| Crystal | Space group | Method | V/N [Å^3/atom] |
|---|---|---|---|
| Ge₂TcO₆ | #14 | r2SCAN | 9.9 |